Computed values

formula & space group & system & functional & remark & result & expt. \\
\hline
ordered In$_{0.5}$Al$_{0.5}$As$_{0.5}$Sb$_{0.5}$ & #156 & - & r²SCAN & - & lattice constant a 4.331 Å; lattice constant c 7.114 Å; density 4.864 g/cm³; mean distance to the nearest neighbour 2.564 Å & - \\
AuAlI$_4$ & #82 & - & PET-OMAD-S+D3(BJ) (machine-learned potential) & - & volume 33.5 Å³/atom & - \\
NaKTe & F-43m & - & mTASK & - & mean electron mass 0.39 m_e & - \\
In4PBi2Sb & P-4m2 & - & HSE & - & bulk modulus 44 GPa & - \\
Rb$_2$CdF$_4$ & #139 & - & GGA-PBEsol & - & mean electron mass 0.51 m_e & - \\
Li$_3$H$_3$I$_2$ClBr$_3$ & #8 & +1% biaxial strain in the (001) plane, other dimensions held & GGA-PBEsol & - & static permittivity 6.3 & - \\
ordered In$_{0.5}$Ga$_{1.5}$NAs & #156 & - & r²SCAN & without LO-TO splitting & top optical phonon 608 cm-1 & - \\
ZrV$_2$N$_3$ & #123 & - & PET-OMat-S (machine-learned potential) & - & elastic constant C44 99.53 GPa; Poisson's ratio (Hill average) 0.274; longitudinal speed of sound in a polycrystal 8.064 km/s; transverse speed of sound in a polycrystal 4.500 km/s; elastic Debye temperature 689.0 K & - \\
ordered HgGe$_{0.5}$Si$_{0.5}$As$_2$ & #82 & - & optB88-vdW & - & volume 25.7 Å³/atom & - \\
SrZnCdGeSi & #5 & - & r²SCAN & - & theoretical band gap 0.00 eV & - \\
BaSrLuBiO$_6$ & #216 & - & r²SCAN & - & density 7.694 g/cm³; mean distance to the nearest neighbour 2.271 Å; lattice constant a 8.474 Å; mean distance from Ba to its 12 nearest neighbours 2.996 Å; mean distance from Sr to its 12 nearest neighbours 2.996 Å & - \\
ZrMoN & P4/nmm & at 16 GPa & r²SCAN & - & lowest optical phonon at the zone centre (negative if imaginary) 143.1 cm⁻¹ & - \\
RhSb & #198 & - & PBEsol+DMFT & - & theoretical band gap 0.00 eV & - \\
RbMgSbBr$_6$ & #149 & - & r²SCAN & doubtful & hole mass (harmonic mean over directions) 7.727 m_e & - \\
InGa2P2As & I-4m2 & - & GFN1-xTB (tight binding) & - & volume 23.6 Å³/atom & - \\
Cu$_2$TlAlS$_3$Se & #1 & - & PET-MAD-S 1.6 (machine-learned potential) & - & energy of formation -0.63 eV/atom & - \\
ordered Sc$_3$SiTe$_{1.5}$Se$_{0.5}$ & #5 & - & r2SCAN+SOC & - & density of states within about 0.4 eV of the Fermi level 0.393 states/eV per atom; energy of mixing from Sc3SiSe2 and Sc3SiTe2 in the Immm structure 12.44 meV/atom & - \\
Sr$_2$AgCd & #38 & - & HSE & - & volume 34.8 Å³/atom & - \\
Mo$_2$NiSi$_2$ & #127 & - & HSE & - & elastic constant C33 305.6 GPa; elastic constant C44 130.4 GPa; Poisson's ratio (Hill average) 0.310; longitudinal speed of sound in a polycrystal 7.012 km/s; transverse speed of sound in a polycrystal 3.676 km/s; elastic Debye temperature 519.3 K & - \\
BaCa2P2 & P-3m1 & +1.5% uniaxial strain along [11-20] & r2SCANh & - & theoretical smallest direct gap 2.359 eV; energy relative to the unstrained cell 1.209 meV/atom; uniaxial stress, positive in tension 0.839 GPa & - \\
niobium monoxide (NbO) & #221 & +1% uniaxial strain along [111], other dimensions held & HSE12s & - & density of states within about 0.2 eV of the Fermi level 0.214 states/eV per atom; energy relative to the unstrained cell 1.750 meV/atom; uniaxial stress, positive in tension 4.621 GPa & - \\
Mg3Zn3Y4Mn2 & I4/mmm & - & PET-OMat-S (machine-learned potential) & - & highest zone-centre vibration of the computed cell 260.2 cm⁻¹ & - \\
ordered Cs$_{0.5}$Rb$_{0.5}$I$_{0.25}$Br$_{0.75}$ & #8 & - & GGA-PBEsol & - & bulk modulus 12 GPa & - \\
zinc-blende mercury telluride & - & - & r2SCAN-L & - & energy of formation -0.12 eV/atom & formation enthalpy = -33.89 kJ/mol \\
Mn2Fe2N & P4/mmm & - & GGA-PBEsol & - & net moment 0.60 μB/atom & - \\
Rb$_2$PN$_5$ & #69 & - & GGA-PBEsol & - & shear modulus (Hill average) 9.22 GPa; Young's modulus (Hill average) 23.89 GPa; highest zone-centre vibration of the computed cell 2071 cm⁻¹; energy of mixing from RbN3 and RbP3 in the I4/mcm structure 114.0 meV/atom; Poisson's ratio (Hill average) 0.296; longitudinal speed of sound in a polycrystal 3.323 km/s & - \\
Mn$_2$OsSi & #47 & +2.4% biaxial strain in the (100) plane, other dimensions held & r²SCAN & - & theoretical band gap 0.00 eV & - \\
NaIBr$_2$ & #194 & - & r²SCAN & - & mean electronic relative permittivity 3.602; long-wavelength refractive index (mean over directions) 1.898 & - \\
Li$_2$MgGeSe$_4$ & #82 & - & GAM & - & mean electron mass 0.68 m_e & - \\
Li$_4$Ag$_3$AuS$_4$ & #12 & - & r²SCAN & - & density 4.911 g/cm³; mean distance to the nearest neighbour 2.394 Å; lattice constant a 13.23 Å; lattice constant b 6.416 Å; lattice constant c 5.963 Å; β of the conventional cell 115.3 ° & - \\
PtAg3 & Pm-3m & - & BLYP & - & density of states within about 0.4 eV of the Fermi level 0.301 states/eV per atom & - \\
indium nitride (InN) & - & -2.4% uniaxial strain along [11-20], other dimensions held & vdW-DF2 & - & lowest optical phonon at the zone centre (negative if imaginary) 80.85 cm⁻¹ & - \\